Computed values

1. monoclinic HfO2 [P21/c], interstitial Ti, net spin 0 μB at charge +4 and 1 μB at charge +3: DD-r2SCAN generalised configuration coordinate offset ΔQ between the +4 and +3 charge states 3.79 amu^½ Å, largest atomic displacement between the +4 and +3 charge states 0.30 Å
2. α-quartz SiO2, yttrium on the silicon site (YSi), net spin moment: 1 μB for charge 0, 0 μB for charge -1: DD-r2SCAN (remark: it has rearranged away from the named sites) generalised configuration coordinate offset ΔQ between the 0 and -1 charge states 11.74 amu^½ Å, largest atomic displacement between the 0 and -1 charge states 1.02 Å
3. baddeleyite (ZrO2), hydrogen interstitial defect (H_i), total magnetic moment 1 μB for q = 0 and 0 μB for q = -1, metastable configuration at q = 0: r²SCAN (remark: one charge is never the lowest (negative U)) generalised configuration coordinate offset ΔQ between the 0 and -1 charge states 2.90 amu^½ Å, largest atomic displacement between the 0 and -1 charge states 0.51 Å
4. Si, tin at a substitutional site adjacent to a hydrogen interstitial defect (Sn_Si–H_i), net spin moment: 1 μB for charge 0, 0 μB for charge -1: r²SCAN (remark: one charge is never the lowest (negative U)) generalised configuration coordinate offset ΔQ between the 0 and -1 charge states 1.43 amu^½ Å, largest atomic displacement between the 0 and -1 charge states 0.10 Å
5. hafnon (HfSiO4), silicon vacancy (VSi), net spin moment: 2 μB for charge -2, 1 μB for charge -3: HSE (remark: one charge is never the lowest (negative U); the spin is unsure) generalised configuration coordinate offset ΔQ between the -2 and -3 charge states 4.65 amu^½ Å, largest atomic displacement between the -2 and -3 charge states 0.27 Å
6. beta-Si3N4, antimony on the nitrogen site (SbN), on N bonded to 3 Si at 1.74 Å on average, magnetization 1 μB per cell at charge +1 and 0 μB per cell at charge 0: DD-r2SCAN (remark: it has rearranged away from the named sites; one charge is never the lowest (negative U)) generalised configuration coordinate offset ΔQ between the +1 and 0 charge states 2.50 amu^½ Å, largest atomic displacement between the +1 and 0 charge states 0.36 Å
7. O vacancy near the interface of a HfO2 and SiO2 bilayer on Si(001), HfO2 outermost, in a-HfO2, 4.5 Å from interface 2, the first SiO2–HfO2 interface, 3-fold Hf-coordinated site: HSE (remark: one site in one model; one charge is only metastable; the glass itself may hold the carrier; a nearby site is lower; a lower state of another sort isn't counted; not converged with the cell's size; a lower structure may be missing; this method missed its lab check; includes rebonding) mass-weighted structural difference between the equilibrium geometries in charge states +2 and +1 8.5 amu^½ Å
8. 4H-SiC [P63mc], interstitial Ir, net spin 0 μB at charge +1 and 1 μB at charge 0: HISS generalised configuration coordinate offset ΔQ between the +1 and 0 charge states 3.16 amu^½ Å, largest atomic displacement between the +1 and 0 charge states 0.39 Å
9. GaN, native nitrogen interstitial (N_i), net spin moment: 1 μB for charge 0, 0 μB for charge -1: HISS generalised configuration coordinate offset ΔQ between the 0 and -1 charge states 1.60 amu^½ Å, largest atomic displacement between the 0 and -1 charge states 0.13 Å
10. zinc-blende GaP [F-43m], W on Ga's site, net spin 2 μB at charge +1 and 1 μB at charge 0: HSE generalised configuration coordinate offset ΔQ between the +1 and 0 charge states 1.01 amu^½ Å, largest atomic displacement between the +1 and 0 charge states 0.03 Å
11. ZnO, manganese on the zinc site (MnZn), net spin moment: 4 μB for charge +1, 5 μB for charge 0: r²SCAN generalised configuration coordinate offset ΔQ between the +1 and 0 charge states 2.28 amu^½ Å, largest atomic displacement between the +1 and 0 charge states 0.18 Å
12. interstitial hydrogen near the interface of SiO2 with Si0.75Ge0.25(110) pseudomorphically strained to Si, Si0.75Ge0.25, 0.1 Å from interface 2, bonding to Si: 2 at charge +1, 1 at charge -1: HSE (remark: one site in one model; a metastable level; its depth differs with its charge; this method missed its lab check; includes rebonding) mass-weighted structural difference between the equilibrium geometries in charge states +1 and 0 5.6 amu^½ Å